Computed values

formula & system & theory & remark & BE w.r.t. interstitial F at 8.1 Å into Si (BE > 0 if bound, E$_{F}$ = E$_{VBM}$ of Si) [eV] & BE vs. interstitial F at depth 8.1 Å in Si (E$_{F}$ at Si midgap, positive = bound) [eV] & binding energy E$_{b}$ vs. F_i located 8.1 Å into the Si (E$_{F}$ at the Si CBM, positive = bound) [eV] \\
\hline
a Si dangling bond (backed by three Si) with added F near the interface of SiO2 on Si(001) (model 3) & 0.9 Å into the Si from interface 2 & HSE06 & one site in one model; the site was built around H, so may be tight; a lower structure may be missing; not checked against measurements & 2.19 & 2.75 & 2.69 \\